DFT results

According to TPSS, tetragonal In₃Ga₂Al₂P₇ [I-4m2, #119] (on the lattice of In3Ga2Al2As7) has a theoretical band gap of 0.84 eV. At the HSE06 level, rhombohedral InGa₆P₇ [R3m, #160] shows a theoretical band gap of 2.00 eV. At the optPBE-vdW level, Ga2NSb [Pmc21] (+2.4% uniaxial strain along [100], other dimensions held) shows a theoretical band gap of 0.00 eV. According to DD-r²SCANH, monoclinic Na₂LaBiS₄ [P2/m, #10] has a theoretical band gap of 3.04 eV. At the PBEsol level, tetragonal ZrSi₂Ge [I4/mmm, #139] shows a theoretical band gap of 0.00 eV. At the PBEsol level, LuBiO4 [C2/c] shows a theoretical band gap of 0.50 eV. At the PBEsol level, tetragonal Bi₂O₂Se [I4/mmm, #139] (+1% biaxial strain in the (100) plane) shows a theoretical band gap of 0.35 eV. According to BEEF-vdW, monoclinic In₃GaAs₃Sb [Pm, #6] (on the lattice of In3GaP3Sb) has a theoretical band gap of 0.00 eV.